The (111) surface of Hf3CdN (space group Pm-3m) was studied in r2SCAN, where its work function φ equals 4.44 eV.
Within r2SCAN, the (11-22) surface of Sc5Pt3 (space group P63/mcm) is found to have a work function φ of 3.49 eV.
Within r2SCAN, the (113) facet of ScPd5Sb (scandium palladium antimonide) (space group P4/mmm, No. 123) is found to have a work function φ of 4.57 eV.
Within r2SCAN, the (11-1) facet of Hf2TaC2 (hafnium tantalum carbide) (space group C2/c, No. 15) is found to have a work function φ of 3.64 eV.
Within r2SCAN, the (010) facet of IrIn intermetallic (space group C2/m, No. 12) is found to have a work function φ of 4.76 eV.
Within r2SCAN, the (111) surface of CeIr2 (space group Fd-3m) is found to have a work function φ of 3.08 eV.
Within r2SCAN, the (131) facet of CeCuGe2 (cerium copper germanide) (space group Cmcm, No. 63) is found to have a work function φ of 3.84 eV.
Within r2SCAN, the (110) facet of AlIr2O6 (aluminum iridium oxide) (space group P42/mnm, No. 136) is found to have a work function φ of 6.45 eV.
The (110) facet of Th2Al3Si (thorium aluminum silicide) (space group Pmm2, No. 25) was studied in r2SCAN, where its work function φ equals 3.80 eV.
Within r2SCAN, the (112) facet of Ni2PdP (nickel palladium phosphide) (space group Cmcm, No. 63) (nonmagnetic calculation) is found to have a work function φ of 4.93 eV.
Within r2SCAN, the (001) surface of Hf5N4 (space group I4/m) is found to have a work function φ of 2.69 eV.
Within r²SCAN+rVV10, the (101) surface of BaSrSb3 (space group Pnna) is found to have a work function φ of 3.40 eV.
Within r2SCAN, the (201) facet of MgHf5N5 (magnesium hafnium nitride) (space group C2/m, No. 12) is found to have a work function φ of 2.57 eV.
Within r2SCAN, the (101) facet of YMoC2 (yttrium molybdenum carbide) (space group Pnma, No. 62) is found to have a work function φ of 2.64 eV.
The (010) facet of Hf2Ti3Ga4 intermetallic (space group P21/c, No. 14) was studied in r2SCAN, where its work function φ equals 3.94 eV.
The (102) facet of Co2AuTe4 (cobalt gold telluride) (space group C2/m, No. 12) (nonmagnetic calculation) was studied in r²SCAN+rVV10, where its work function φ equals 4.72 eV.